Calculated properties

NbRuAu intermetallic (space group Cmcm) / PBEsol / softest optical mode frequency at q = 0 (negative if unstable): 72.13 cm-1
yttrium platinum germanide (YPt₂Ge) (space group P6₃/mmc) / PBEsol / softest optical mode frequency at q = 0 (negative if unstable): 64.83 cm-1
rubidium lithium fluoride (RbLi₂F₃) (space group I4/mmm) / PBEsol / softest optical mode frequency at q = 0 (negative if unstable): 96.90 cm-1 / one-third of the trace of the high-frequency dielectric tensor: 2.193 / polarization-averaged long-wavelength refractive index: 1.481 / ne − no: 0.001
Cu2Sb3 (space group R-3c) / SevenNet-0 (machine-learned potential) / softest optical mode frequency at q = 0 (negative if unstable): -51.16 cm-1
MgCdHg3S5 (space group R3m) / PBEsol / softest optical mode frequency at q = 0 (negative if unstable): 19.89 cm-1
Ca₂AlGeAs (space group P2₁/m) / PBEsol / softest optical mode frequency at q = 0 (negative if unstable): 71.16 cm-1
Ca₃Ag₃AsSb₂ (space group P6̄2m) / PBEsol / softest optical mode frequency at q = 0 (negative if unstable): 61.83 cm-1
LaPtPdGa₂ intermetallic (space group P4/nmm) / PBEsol / softest optical mode frequency at q = 0 (negative if unstable): 54.36 cm-1
Co₂NiAl₃ intermetallic (space group P3m1) / r2SCAN (remark: doubtful) / softest optical mode frequency at q = 0 (negative if unstable): 80.69 cm-1
ScAg₈ intermetallic (space group I4/mmm) / PBEsol / softest optical mode frequency at q = 0 (negative if unstable): 90.85 cm-1
Ta₄Au intermetallic (space group Fmmm) / EAM (force field) (remark: doubtful: it relaxed to a cell whose proportions differ from the given one's by over 8%) / softest optical mode frequency at q = 0 (negative if unstable): 29.82 cm-1
strontium gallium nitride (SrGaN) (space group P4/nmm) / PET-OMAD-S (machine-learned potential) / softest optical mode frequency at q = 0 (negative if unstable): 72.00 cm-1
Nb₅Mo₄Ru intermetallic (space group P4/mmm) / SevenNet-l3i5 (machine-learned potential) / softest optical mode frequency at q = 0 (negative if unstable): 44.84 cm-1
nickel tin antimonide (Ni₃Sn₂Sb) (space group Cmcm) / MACE-MPA-0 (machine-learned potential) / softest optical mode frequency at q = 0 (negative if unstable): 86.83 cm-1
NbCu₂Zn₃ intermetallic (space group P4/mmm) / PBEsol / softest optical mode frequency at q = 0 (negative if unstable): 108.0 cm-1
calcium magnesium arsenide (CaMg₅As₄) (space group P3̄m1) / PBEsol / softest optical mode frequency at q = 0 (negative if unstable): 63.81 cm-1
copper zirconium fluoride (Cu₂ZrF₈) (space group I422) / PBEsol / softest optical mode frequency at q = 0 (negative if unstable): 44.67 cm-1
CoNiCu2 (space group P3m1) / EAM (force field) / softest optical mode frequency at q = 0 (negative if unstable): 84.52 cm-1
Hg₃Se₂Te (space group Cc) / PBEsol / softest optical mode frequency at q = 0 (negative if unstable): 20.24 cm-1
zirconium iron antimonide (ZrFeSb) (space group P6₃mc) / PET-OMat-S (machine-learned potential) / softest optical mode frequency at q = 0 (negative if unstable): 111.5 cm-1
Nb₇Fe₆ μ phase / MEAM (force field) / softest optical mode frequency at q = 0 (negative if unstable): 80.30 cm-1
CaZnTeO₅ (space group C2/c) / PBEsol / softest optical mode frequency at q = 0 (negative if unstable): 34.11 cm-1
La₆NSe₃S₂ (space group C2/m) / PBEsol / softest optical mode frequency at q = 0 (negative if unstable): 71.22 cm-1
TiAuCuIn intermetallic (space group F4̄3m) / MACE-MPA-0 (machine-learned potential) / softest optical mode frequency at q = 0 (negative if unstable): 91.57 cm-1